DFT results

amorphous InGaZnO4, In atom (bonded to 5 O and 1 H; to 5 O without the defect; 1.88 Å from the defect) at an O vacancy holding one H (charge -1; as H on metal; the missing O was bonded to 3 In; nearest metals In at 1.9 Å, In at 2.0 Å, In at 2.2 Å, Zn at 3.0 Å and In at 3.1 Å)
functional: LAK on r2SCAN geometries
remark: such values missed their lab check, which had only other elements; a learned potential made the glass; it may ionize in a larger cell; metals trap two of the electrons, and in HSE06 such forms are almost never as stable as charge +1
quadrupole coupling C_Q of ¹¹⁵In: 154 MHz